Simulation summary

amorphous gallium-zinc oxide (1:5 Ga:Zn), Zn atom (bonded to 4 O; 2.37 Å from the defect) at interstitial H (charge -1; as H on metal; nearest metals Zn at 1.7 Å, Zn at 2.0 Å, Zn at 2.4 Å, Zn at 2.5 Å and Zn at 2.9 Å); LAK on r²SCAN geometries (remark: such values missed their lab check; a learned potential made the glass; usually not the lowest form at this charge; the sign means little, as η is near 1); quadrupole coupling C_Q of ⁶⁷Zn: 23.1 MHz
amorphous indium-zinc oxide (1:2 In:Zn), Zn atom (bonded to 4 O; 2.59 Å from the defect) at interstitial H (charge +1; as a hydroxyl; nearest metals Zn at 2.3 Å, Zn at 2.4 Å, Zn at 2.6 Å, Zn at 2.6 Å and Zn at 2.6 Å); r²SCAN (remark: such values missed their lab check; a learned potential made the glass); quadrupole coupling C_Q of ⁶⁷Zn: 24.9 MHz; field-gradient asymmetry η: 0.35
amorphous Ga-Zn oxide (Ga:Zn = 1:1), Zn atom (bonded to 5 O at 1.92 to 2.47 Å), defect-free, quenched sample 7; r²SCAN (remark: such values missed their lab check; a learned potential made the glass); quadrupole coupling C_Q of ⁶⁷Zn: -28.5 MHz; field-gradient asymmetry η: 0.25
amorphous In-Zn oxide (In:Zn = 1:5), Zn atom (bonded to 4 O at 1.93 to 2.03 Å), defect-free, quenched sample 3; HSE06 on r²SCAN geometries (remark: such values missed their lab check; a learned potential made the glass); quadrupole coupling C_Q of ⁶⁷Zn: 15.0 MHz
amorphous InGaZnO_x (In/Ga/Zn molar ratio 1/3/6), Zn atom (bonded to 3 O; to 4 O without the defect; 1.36 Å from the defect) at an O vacancy with one H 4.2 Å away (charge -1; as H on metal; the missing O was bonded to 1 Ga and 3 Zn; the metals nearest to the vacant site are Zn at 1.4 Å, Zn at 1.4 Å, Zn at 1.6 Å, Zn at 3.4 Å and Zn at 3.4 Å); r²SCAN (remark: such values missed their lab check; a learned potential made the glass; metals trap two of the electrons, and in HSE06 such forms are almost never as stable as charge +1); quadrupole coupling C_Q of ⁶⁷Zn: 13.3 MHz; field-gradient asymmetry η: 0.70
amorphous Ga-Zn oxide (Ga:Zn = 1:2), Zn atom (bonded to 3 O; 3.44 Å from the defect) at an O vacancy (charge 0; the missing O was bonded to 1 Ga and 3 Zn; nearest metals Zn at 1.5 Å, Ga at 1.7 Å, Zn at 2.2 Å, Zn at 2.2 Å and Zn at 3.3 Å); r²SCAN (remark: such values missed their lab check; a learned potential made the glass); quadrupole coupling C_Q of ⁶⁷Zn: 52.3 MHz; field-gradient asymmetry η: 0.46
amorphous InGaZnO_x (In/Ga/Zn molar ratio 2/1/3), Zn atom (bonded to 4 O; 3.30 Å from the defect) at an O vacancy holding one H (charge +1; as H on metal; the missing O was bonded to 1 In and 2 Zn; nearest metals Zn at 1.8 Å, In at 2.0 Å, Zn at 2.6 Å, Zn at 3.4 Å and Zn at 3.4 Å); LAK on r²SCAN geometries (remark: such values missed their lab check; a learned potential made the glass); quadrupole coupling C_Q of ⁶⁷Zn: -28.9 MHz
amorphous InGaZnO_x (In/Ga/Zn molar ratio 1/4/1), Zn atom (with a share of the trapped electrons; neighbours O at 1.98, 2.00 and 2.12 Å; nearest metal Ga at 2.47 Å; 1.71 Å from the defect) at an O vacancy (charge 0; the missing O was bonded to 1 In, 2 Ga and 1 Zn; nearest metals Ga at 1.5 Å, Zn at 1.7 Å, Ga at 2.3 Å, In at 2.3 Å and Ga at 3.5 Å); HSE06 on r²SCAN geometries (remark: such values missed their lab check; a learned potential made the glass); quadrupole coupling C_Q of ⁶⁷Zn: 14.9 MHz; field-gradient asymmetry η: 0.87
amorphous In-Zn oxide (In:Zn = 1:3), Zn atom (bonded to 4 O; 3.76 Å from the defect) at interstitial H (charge +1; as a hydroxyl; nearest metals Zn at 2.2 Å, Zn at 2.3 Å, Zn at 2.5 Å, Zn at 2.7 Å and Zn at 2.7 Å); HSE06 on r²SCAN geometries (remark: such values missed their lab check; a learned potential made the glass); quadrupole coupling C_Q of ⁶⁷Zn: 18.4 MHz
amorphous Ga-Zn oxide (Ga:Zn = 2:1), Zn atom (bonded to 3 O; to 4 O without the defect; 2.57 Å from the defect) at an O vacancy with one H 2.8 Å away (charge -1; as H on metal; the missing O was bonded to 2 Ga and 1 Zn; the metals nearest to the vacant site are Ga at 1.5 Å, Ga at 1.5 Å, Zn at 2.6 Å, Ga at 3.5 Å and Zn at 3.5 Å); HSE06 on r²SCAN geometries (remark: such values missed their lab check; a learned potential made the glass; metals trap two of the electrons); quadrupole coupling C_Q of ⁶⁷Zn: 51.9 MHz
amorphous InGaZnO_x (In/Ga/Zn molar ratio 5/1/6), Zn atom (bonded to 4 O; 3.76 Å from the defect) at an O vacancy holding one H (charge -1; as H on metal; the missing O was bonded to 2 In and 2 Zn; nearest metals Zn at 1.8 Å, In at 1.9 Å, In at 1.9 Å, Zn at 2.5 Å and Zn at 3.1 Å); r²SCAN (remark: such values missed their lab check; a learned potential made the glass; the structure isn't a minimum in HSE06; metals trap two of the electrons, and in HSE06 such forms are almost never as stable as charge +1); quadrupole coupling C_Q of ⁶⁷Zn: 20.9 MHz; field-gradient asymmetry η: 0.20